Simulation summary

With ωB97M-V/SMD//B3LYP-D4, we obtain for the second transition state in the aqueous cleavage of the Si-Sb bond of Si(OH)3-SbH2 (a cluster model of antimony-doped silicon) by water (3 further explicit waters, in pure water, associative path; at this point: Si-Sb breaks and H transfer) a WBI of the Si–Sb bond to the leaving group of 0.30, an intrinsic atomic orbital (IAO) charge on the Si center of 1.83 e and an IAO-derived partial atomic charge on the Sb being displaced of -0.44 e.